DFT results

Within HSE06 hybrid DFT, a carbon dopant on an oxygen site in alpha-aluminum(III) oxide (charge +3, spin 1/2, about C1 symmetry) is found to have a sum of Al atomic spin populations of 0.10 electrons, a sum of C atomic spin populations of 0.62 electrons and a sum of O atomic spin populations of 0.28 electrons. Within DD-PBE0 on HSE06 geometries, an aluminum antisite on the nitrogen site in aluminium nitride (AlN) (charge +3, spin 1/2, about C1 symmetry) (remark: this charge is never the stable one) is found to have a sum of Al atomic spin populations of 0.71 electrons and a sum of N atomic spin populations of 0.28 electrons.